r²SCAN predicts that cubic Ni3Se2 [Ia-3d] has an excess of the states just below the Fermi level over those just above of 31 % and a density of states on the side that has fewer of 0.57 per eV per atom.